We ran r2SCAN on Sn2VTi5O2 (#38) (at 3 GPa) and found that its length of lattice vector a is 8.157 angstrom, its b-axis lattice constant is 3.110 angstrom, its unit-cell edge length c is 11.37 angstrom, its calculated density is 6.445 g/cm^3, its mean distance to the closest neighbouring atom is 2.213 angstrom and its shortest O–X distance (X in the first shell) is 2.056 angstrom.
When ZnSrGe2O6 (#148) is calculated with MACE-MPA-0 (machine-learned potential), the formation energy is -2.04 eV per atom.
When Co3Zn2Sn (P-3m1) is calculated with PBEsol, the formation energy is -0.06 eV per atom.
We ran PBEsol on AgSc5S8 (#216) (-1% biaxial strain in the (111) plane) and found that its V/N is 21.2 Å3/atom.
When Cu2Mg2Ba3As4 (#164) (+2% uniaxial strain along [11-20], other dimensions held) is calculated with PET-OMAD-S (machine-learned potential), the strain energy is 2.962 meV atom⁻¹ and the σ (uniaxial, tension positive) is 1.846 GPa.
We ran r2SCAN on cubic Laves phase uranium dialuminide (+2% uniaxial strain along [001]) (remark: doubtful) and found that its V/N is 19.3 Å3/atom.
When Mg7S2Se2Te3 (#160) (-1.5% biaxial strain in the (11-20) plane) is calculated with PET-OMAD-S (machine-learned potential), the strain energy is 2.531 meV atom⁻¹ and the mean in-plane normal stress in the tension-positive convention is -0.963 GPa.
When Fe2VScC (#123) is calculated with PBEsol, the bulk modulus K is 218 GPa.